First-principles data

Cr2Y2C3 in #12, +1% biaxial strain in the (001) plane by HSE06 hybrid DFT → average volume per atom 13 Å³/atom